Computed values

transition-state theory on rev-vdW-DF2//r2SCAN+rVV10 (no better than guessing on published processes) gives the initial uptake of Mo(C6H6)2 after the inhibitor acetic acid (100 Pa; a layer with a one-molecule gap in each cell wherever it stays) on adsorbate-free Mo(110) against non-crystalline Si3N4 with 4.3 NH2 and 4.3 NH per square nanometre (P_prec = 10 Pa) (remark: this method missed its lab check on sticking probabilities; first steps on ideal surfaces, not a film's selectivity; one patch of a glass that a learned potential made; the slab has a lower form; this approach missed its lab check on selectivity; uptake on Si3N4 is rough) a log10 of the uptake rate ratio of Mo(110) to Si3N4 at 150 °C of 5.2.